monoclinic yttrium(III) oxide (C2/m), (1 0 0) surface, 4.5 Å thin film by r²SCAN (remark: doubtful: it includes the strain energy of another functional's geometry) => surface formation energy 1.4 J m⁻² [lab value: Y2O3 (monoclinic, C2/m): mean surface energy = 2.78 J/m² (surface enthalpy)]
trigonal Hg1 Mg1 S4 Zn2 (P3m1), (11-20) surface, 7.8 Å thin film by PET-OMat-S (machine-learned potential) => surface formation energy 0.3 J m⁻²
γ-molybdenum monocarbide, (11-20) surface, 4.3 Å thin film by PET-OMat-S (machine-learned potential) => surface formation energy 3.4 J m⁻²
BaCo2As2 (I4/mmm), (101) surface, 3.7 Å film by PW91 (remark: doubtful: it includes the strain energy of another functional's geometry) => surface formation energy 1.1 J m⁻²
Mo (Im-3m), (001) surface, 4.7 Å film by MEAM (force field) => surface formation energy 3.1 J m⁻² [lab value: Mo (bcc, Im-3m): mean surface energy = 2.2 J/m²]
wurtzite aluminium phosphide, (11-20) surface, 9.7 Å thin film by PET-OMat-S (machine-learned potential) => surface formation energy 0.8 J m⁻²
orthorhombic ordered Sn0.5Ge0.5O2 (Cmmm), (1 0 0) surface, 9.8 Å thin film by GGA-PBE => surface formation energy 1.0 J m⁻²
hexagonal tungsten mononitride (P6_3mc), (10-10) surface, 5.0 Å thin film by GGA-PBE (remark: doubtful: it includes the strain energy of another functional's geometry) => surface formation energy 1.0 J m⁻²
A-type Lu2O3 (P-3m1), (10-11) surface, 10.9 Å film by r²SCAN (remark: doubtful: it includes the strain energy of another functional's geometry) => surface formation energy 2.3 J m⁻²
VCoNiSi3 (R3m), (11-20) surface, 5.7 Å film by GGA-PBE (remark: doubtful: it includes the strain energy of another functional's geometry) => surface formation energy 2.0 J m⁻²
monoclinic ordered Ge0.5Si0.5O2 (P2_1/c), (0 0 1) surface, 4.7 Å thin film by GGA-PBE => surface formation energy 0.7 J m⁻²
Y2Sc2InN5 (C2/m), (100) surface, 4.7 Å film by DFT-LDA => surface formation energy 3.1 J m⁻²